Simulation summary

* AuScSnS3 (Pnma, No. 62): DFT-r2SCAN mean atomic volume 22.3 A^3/atom